First-principles data

Within HSE06 on r2SCAN geometries, an O atom (bonded to 1 In and 2 Ga; 3.05 Å from the defect) at an O vacancy holding one H (charge -1; as H on metal; the missing O was bonded to 1 In, 1 Ga and 1 Zn; nearest metals In at 1.7 Å, Ga at 1.8 Å, Zn at 2.1 Å, Zn at 2.8 Å and Ga at 3.1 Å) in a-InGaZnO₄ (cooling rate 3 K/ps) (remark: such values missed their lab check; a learned potential made the glass; metals trap two of the electrons, and in HSE06 such forms are almost never as stable as charge +1) is found to have a quadrupole coupling C_Q of ¹⁷O of 5.09 MHz.
Within HSE06 on r2SCAN geometries, an O atom (bonded to 2 In and 2 Zn; 2.66 Å from the defect) at an O vacancy (charge +2; the missing O was bonded to 1 In, 1 Ga and 2 Zn; nearest metals Zn at 2.1 Å, Zn at 2.1 Å, In at 2.4 Å, Ga at 2.6 Å and In at 3.0 Å) in amorphous multicomponent oxide with In, Ga and Zn cations in a mole ratio of 2:1:3 (remark: such values missed their lab check; a learned potential made the glass) is found to have a quadrupole coupling C_Q of ¹⁷O of -2.62 MHz.
An O atom (bonded to 1 Ga and 2 Zn; 3.78 Å from the defect) at interstitial H (charge -1; as H on metal; nearest metals Ga at 1.6 Å, Zn at 2.0 Å, In at 2.7 Å, Zn at 3.0 Å and Zn at 3.3 Å) in amorphous multicomponent oxide with In, Ga and Zn cations in a mole ratio of 4:2:3 was studied in HSE06 on r2SCAN geometries (remark: such values missed their lab check; a learned potential made the glass; usually not the lowest form at this charge), where its quadrupole coupling C_Q of ¹⁷O equals 4.50 MHz.
An O atom (bonded to 2 Ga and 1 Zn; 3.61 Å from the defect) at an O vacancy (charge +2; the missing O was bonded to 1 In, 1 Ga and 1 Zn; nearest metals Zn at 1.7 Å, Ga at 2.0 Å, In at 2.3 Å, Ga at 2.6 Å and Ga at 2.8 Å) in amorphous In-Ga-Zn oxide (In:Ga:Zn = 1:3:2) was studied in HSE06 on r2SCAN geometries (remark: such values missed their lab check; a learned potential made the glass), where its quadrupole coupling C_Q of ¹⁷O equals 4.38 MHz.